Calculated properties

YPdIn (space group P-62m) by DFT-r2SCAN -> lowest plasmon energy 11.87 eV, width of the photon-energy range with hyperbolic dispersion 0.00 eV
Cu2MoTe4 (space group I-42m), conduction-band electrons by HSE06 + SOC -> Seebeck coefficient (1e+18 cm⁻³ doping, 600 K) -654 uV/K, Seebeck coefficient (1e+19 cm⁻³ doping, 600 K) -494 uV/K, Seebeck coefficient (1e+20 cm⁻³ doping, 600 K) -304 uV/K, Seebeck coefficient (1e+21 cm⁻³ doping, 600 K) -151 uV/K
Sr2Ca2Bi2S (space group I4/mmm) by HSE06 + SOC -> Sa (undoped, 600 K) -294 uV/K, Sa (undoped, 900 K) -167 uV/K
Ba3In2O5Te (space group P4/mmm) by r²SCAN + SOC (remark: The undoped crystal's own electrons and holes change the coefficient by 10 μV/K or more up to 10¹⁹ per cm³ at 300 K, up to 10²⁰ at 600 K and up to 10²⁰ at 900 K, and the second set's often at heavier doping and lower temperature too. Those values, of which some even have their sign reversed, hang on the gap, and on giving electrons and holes the same relaxation time. r2SCAN usually makes a gap too narrow. HSE06 gives these bands a gap of 0.42 eV) -> Sa (undoped, 300 K) -9 uV/K
KSc2F7 (space group Cmmm), Hf on Sc's site by r²SCAN with HSE06 band edges (remark: further charges may be stable) -> zero-phonon energy for hole capture at a centre of charge 0 6.82 eV, reorganisation energy λ for hole capture by a centre of charge 0 1.48 eV, mean phonon energy Eph for capture of a hole by the 0 charge state 65 meV, lower bound on the HR factor for hole capture at charge 0 22.6, classical nonradiative hole-trapping barrier (defect charge 0 before capture) 4.81 eV, vertical emission energy for radiative hole capture by the 0 state 5.34 eV
Y2Ir2Ga (space group Immm), 193Ir Mössbauer effect by DFT-r2SCAN -> Mössbauer quadrupole splitting of iridium -6.33 mm/s, Vzz(Ir) -37.3 ×10²¹ V/m², EFG asymmetry (Ir) 0.79
FePt3 (space group I4/mmm) by r²SCAN + SOC -> orbital moment of Fe for c-axis magnetisation 0.091 μB, orbital contribution to the Fe magnetic moment with spins oriented along the a axis 0.081 μB
RaFeCm2S5 (space group I4cm) by DFT-r2SCAN -> atomisation energy per atom 5.08 eV/atom, ρ_calc 7.44 g cm⁻³, total magnetization 10 μB per formula unit
La2RuIrGe4 (space group Amm2), 193Ir Mössbauer effect by DFT-r2SCAN -> Mössbauer quadrupole splitting of iridium -0.73 mm/s, Vzz(Ir) -4.73 ×10²¹ V/m², EFG asymmetry (Ir) 0.06
LiPb2CeSe4 (space group P2/m) by r²SCAN+rVV10 -> Vzz(Li) 0.017 ×10²¹ V/m², EFG asymmetry (Li) 0.63, absolute value of the nuclear quadrupole coupling constant of lithium 0.016 MHz, highest pure quadrupole resonance frequency of lithium 0.009 MHz
lithium hexafluoroantimonate(V) (space group R-3), molybdenum substituting for antimony, in the growth environment that most promotes this defect by r²SCAN with HSE06 band edges -> ΔEf(q = 0) with the Fermi energy at the VBM 0.01 eV
La2CoFeO6 (space group Fm-3m) by r²SCAN + SOC -> orbital moment μL of Fe with magnetisation parallel to [1 1 −1] 0.019 μB, orbital moment μL of Fe with magnetisation parallel to [1 −1 0] 0.019 μB
Zn4B6O13 (space group I-43m), 600 K by DFT-r2SCAN -> percentage of the inverse lifetime of heat-carrying phonons due to four-phonon collisions 9, coherences' conductivity κC as a percentage of total lattice thermal conductivity 7
Sc3FeGa3Ge2 (space group P-62m) by r²SCAN + SOC -> orbital moment of Fe for c-axis magnetisation 0.054 μB, orbital contribution to the Fe magnetic moment with spins oriented along the a axis 0.045 μB
tetragonal dysprosium niobate, dysprosium on the niobium site, in the growth environment that most promotes this defect by r²SCAN with HSE06 band edges -> formation energy with the Fermi level at midgap 0.23 eV
Rb2HgCl2F2 (space group I4/mmm) by r²SCAN+rVV10 -> Vzz(Hg) -16.2 ×10²¹ V/m², EFG asymmetry (Hg) 0.00